Crystal; System; Method; Remark; Result
α-quartz SiO2(0001) with 9.7 geminal silanols per nm²; "C atom (in C12H33N4Zr; bonded to 2 H, N and C; C-N 1.48 Å, C-C 1.51 Å) of reacted Zr(NEtMe)4 (turned into C12H33N4Zr (with H from the slab, on O)), coverage 0.70 per nm²"; r2SCAN ΔSCF on r2SCAN+rVV10 geometries; "not checked against measurements; other products may be lower"; "core-level C 1s binding-energy shift (relative to C bonded to 2 H, N and C in gaseous Zr(NEtMe)4) 0.76 eV; initial-state part of the C 1s shift (relative to C bonded to 2 H, N and C in gaseous Zr(NEtMe)4) 1.22 eV; final-state (screening) part of the C 1s shift (relative to C bonded to 2 H, N and C in gaseous Zr(NEtMe)4) -0.46 eV"
adsorbate-free Ru(0001); "C atom (in CH3N; bonded to 3 H and N) of the adsorbed product of the step NMe2* → NMe* + CH3* (earlier: NMe2 is adsorbed alone), 0.99 nm⁻² coverage"; PBEsol ΔSCF on r2SCAN+rVV10 geometries; "not checked against measurements; the product may have lower forms"; core-level C 1s binding-energy shift (relative to C bonded to 3 H and N in gaseous HNMe2, after adding the adsorbate-free surface's work function) -1.11 eV
hydroxylated m-HfO2(-111) with terminal and bridging OH coverages of 2.3 and 2.3 nm⁻²; "C atom (in C5HF6O2; bonded to H and 2 C) of reacted hexafluoroacetylacetone (enol) (split into C5HF6O2 (on Hf) and H (on O)), 0.76 nm⁻² coverage"; PBEsol ΔSCF on r2SCAN+rVV10 geometries; "not checked against measurements; other products may be lower"; ΔEB(C 1s) relative to C bound to H and 2 C in gaseous H(hfac) -1.71 eV